Simulation summary

## bare amorphous Al2O3 substrate, surface Al atom (bonded to 5 O; 2.4 Å below the adsorbate-free surface's top heavy atom) beside intact adsorbed acetic acid, 0.90 nm⁻² coverage
r²SCAN ΔSCF on r²SCAN+rVV10 geometries results
remark: one small patch, and a learned potential made the glass; its calibration, in a metal, may not carry over; at best metastable, as a reacted form is lower
Al 2p3/2 BE (vs. E_vac of the adsorbate-free surface, one-point calibration to experiment): 80.19 eV

## bare Al(111), surface Al atom (bonded to 8 Al, and to F of the adsorbate; 0.3 Å above the adsorbate-free surface's top heavy atom; one of 2 alike) beside reacted MoF6 (split into F4Mo (on Al) and 2 × F (on Al)), coverage 0.91 per nm²
PBEsol ΔSCF on r²SCAN+rVV10 geometries results
remark: its lab check passed, but had no case like this; other products may be lower
Al 2p3/2 binding energy (referenced to the Fermi level, calibrated to one measured line): 72.88 eV
E_B(Al 2p3/2) − E_B(substrate Al 2p3/2): 0.23 eV

## clean AlN(10-10), surface Al atom (bonded to 3 N, and to N of the adsorbate; 0.1 Å below the adsorbate-free surface's top heavy atom; one of 2 alike) beside intact adsorbed N2H4, 1.08 nm⁻² coverage
r²SCAN ΔSCF on r²SCAN+rVV10 geometries results
remark: its lab check passed, but had no case like this; its calibration, in a metal, may not carry over
Al 2p3/2 BE (vs. E_vac of the adsorbate-free surface, one-point calibration to experiment): 78.01 eV